Calculated properties

| formula | method | result |
|---|---|---|
| rhombohedral Ga2O3(10-11) on ZrGeO4(001) | r²SCAN+rVV10 with HSE06 band edges | barrier height for holes going from Ga2O3 to ZrGeO4 0.306 eV; barrier height for electrons going from ZrGeO4 to Ga2O3 -0.881 eV |
| Nb2O5(100) on CuInSe2(101) | r²SCAN+rVV10 with HSE06 band edges | barrier height for holes going from Nb2O5 to CuInSe2 -3.27 eV; barrier height for electrons going from CuInSe2 to Nb2O5 0.0999 eV |
| F-43m GaP(100) on Pm-3m LaAlO3(100), fit 3 | r²SCAN+rVV10 with HSE06 band edges | barrier height for holes going from GaP to LaAlO3 2.79 eV; barrier height for electrons going from LaAlO3 to GaP 0.135 eV |
| MoO3(100) on Si(100), lattice match 3 | r²SCAN+rVV10 with HSE06 band edges | barrier height for holes going from MoO3 to Si -2.14 eV; barrier height for electrons going from Si to MoO3 -0.0487 eV |
| KLaTe2(0001) on hexagonal MoTe2(0001) | r²SCAN+rVV10 with HSE06 band edges | barrier height for holes going from KLaTe2 to MoTe2 1.09 eV; barrier height for electrons going from MoTe2 to KLaTe2 1.84 eV |
| Si(100) on SrSb2O6(10-12) | r²SCAN+rVV10 with HSE06 band edges | barrier height for holes going from Si to SrSb2O6 4.46 eV; barrier height for electrons going from SrSb2O6 to Si 0.719 eV |
| Ba2ZrS4(001) on RbBr(100) | r²SCAN+rVV10 with HSE06 band edges | barrier height for holes going from Ba2ZrS4 to RbBr 2.19 eV; barrier height for electrons going from RbBr to Ba2ZrS4 -1.81 eV |
| MgO(100) on InAs(110) | r²SCAN+rVV10 with HSE06 band edges | barrier height for holes going from MgO to InAs -1.42 eV; barrier height for electrons going from InAs to MgO 4.98 eV |
| Y2MoO6(010) on TaON(100) | r²SCAN+rVV10 with HSE06 band edges | barrier height for holes going from Y2MoO6 to TaON -0.655 eV; barrier height for electrons going from TaON to Y2MoO6 -0.401 eV |
| hexagonal CdSe(10-10) on PbSe(100), lattice match 3 | r²SCAN+rVV10 with HSE06 band edges | barrier height for holes going from CdSe to PbSe -1.04 eV; barrier height for electrons going from PbSe to CdSe 0.103 eV |
| Cu2CdGeTe4(110) on WSe2(0001) | r²SCAN+rVV10 with HSE06 band edges | barrier height for holes going from Cu2CdGeTe4 to WSe2 0.550 eV; barrier height for electrons going from WSe2 to Cu2CdGeTe4 -0.340 eV |
| LiZnP(110) on ThO2(110) | r²SCAN+rVV10 with HSE06 band edges | barrier height for holes going from LiZnP to ThO2 3.41 eV; barrier height for electrons going from ThO2 to LiZnP -0.769 eV |